Calculations on AcScTeO6 [P312] (-2% uniaxial strain along [0001]) with HSE06+BSE yield a refractive index at 589 nm with excitons of 2.018.
With PBEsol, we obtain for wurtzite InAs [P63mc] (+1.6% uniaxial strain along [0001]) an energy relative to the unstrained cell of 2.105 meV/atom and a uniaxial stress, positive in tension of 1.497 GPa.
With EAM (force field), we obtain for hcp elemental magnesium [No. 194] (-3.6% uniaxial deformation along [112̄0], cell otherwise fixed) an energy relative to the unstrained cell of 5.661 meV/atom and a uniaxial stress, positive in tension of -2.056 GPa.
Calculations on RuGa₂Al₆ [No. 189] with HSE06 yield a bulk modulus of 100 GPa.
With PBEsol, we obtain for LiBeP [P4/nmm] (+0.75% uniaxial strain along [001]) (remark: without LO-TO splitting) a highest zone-center phonon frequency of 627 cm⁻¹.
With PET-OMat-S (machine-learned potential), we obtain for Sr₇MgSi₄ [No. 215] a highest zone-centre vibration of the computed cell of 233.5 cm⁻¹.
With HSEsol, we obtain for Cs₂VI₃F [No. 71] a calculated band gap of 2.6 eV.
With rSCAN, we obtain for Sr2AuGe [Amm2] (remark: doubtful: it includes the strain energy of another functional's geometry) a formation energy of -0.7 eV per atom.